Computed values

the gas-phase reaction [InMeCl2]2 → 2 InMeCl2 was studied in a collision-limit estimate on ωB97M(2)//PBE0-D3(BJ) (remark: not checked against measurements), where its upper bound on log10(k∞/s⁻¹) at 200 °C equals 4.5, its upper bound on log10(k∞/s⁻¹) at 300 °C equals 7.1 and its upper bound on log10(k∞/s⁻¹) at 400 °C equals 8.9.